According to PBEsol ΔSCF on r2SCAN+rVV10 geometries, an O atom (in C2CoNO3; bonded to C; one of 2 alike) of the adsorbed product of the step Co(CO)3(NO) → Co(CO)2(NO)* + CO on hydroxylated m-HfO2(-111) with terminal and bridging OH coverages of 2.3 and 2.3 nm⁻² (adsorbed at an areal density of 0.76/nm²) (remark: its lab check passed, but had no case like this; the product may have lower forms; less sure, as electrons probably drifted into a level that the hole pulls down) has a binding energy Eb of the oxygen 1s level with respect to the vacuum level of the surface without adsorbates (calibrated to one measured line) of 538.23 eV and an O 1s core-level shift with respect to the substrate line of 2.88 eV.